First-principles data

HSE06 run on ordered In0.25Al0.75As0.5Sb0.5 [Cmm2] finished: calculated maximum bandgap in the neighbourhood of the Fermi energy = 1.174 eV, calculated occupied-unoccupied gap = 1.174 eV
LDA run on Sc3AuGa2(1 1 0) surface [P4/mmm], t_film = 7.2 Å (remark: doubtful: it includes the strain energy of another functional's geometry) finished: surface energy = 1.4 J/m2
rev-vdW-DF2 run on La2Ru2Al(1 0 0) surface [Immm], t_film = 6.0 Å (remark: doubtful) finished: density of electronic states g(E) within roughly 0.2 eV on either side of the Fermi level = 0.725 states/eV per atom
SOGGA run on Mg2TiO4 [P4122], Mn substituting for Ti, 1 in 4 finished: net spin magnetic moment per cell = 3.001 μ_B, maximum site-projected spin moment = 2.743 μ_B
r²SCAN run on Pt2Cu13 [P-1] finished: cell parameter a = 5.739 Å, unit-cell parameter b = 5.779 Å, lattice parameter c = 6.312 Å, volumetric mass density = 11.18 g/cm³, mean nearest-neighbour (NN) spacing = 2.519 Å, minimum interatomic distance = 2.504 Å
MACE-MPA-0 (machine-learned potential) run on ScHfRuCo(1 1 0) surface [F-43m], t_film = 4.4 Å finished: surface energy = 1.7 J/m2
r²SCAN run on Sc2HfP2 [P4/mbm], substitutional selenium on the phosphorus site, 1-in-16 replacement finished: cell parameter a = 7.026 Å, lattice parameter c = 3.631 Å, average nearest-neighbor distance at the 9-coordinate dopant site = 2.813 Å, relative variation of the volume per atom = 0.522 %
PET-OMat-S (machine-learned potential) run on Ti2NbC2N [I4mm], neutral C interstitial, 30-atom cell, from the pure elements finished: formation enthalpy = 4.5 eV
GGA-PBEsol run on Lu2Te3 (lutetium sesquitelluride) [R-3], (11-20) surface, t_film = 7.3 Å finished: VBM depth below vacuum = 5.1 eV
HSE06 run on CsCaMnCl6(1 0 0) surface [C2], t_film = 13.8 Å finished: mean nearest-neighbour (NN) spacing = 2.506 Å, z_max − z_min of the slab's atomic positions = 13.43 Å, minimum interatomic distance = 2.214 Å
HISS run on Fe2CoNi(11-20) surface [R3m], t_film = 4.9 Å (remark: doubtful: the cells may differ in a second way, such as a distortion that only some of them made, so their differences needn't come from the stated change) finished: electron work function = 3.9 eV
HSE12s run on AlBN2(1 0 0) surface [P-4m2], t_film = 4.2 Å finished: conduction band minimum below the vacuum level = 3.7 eV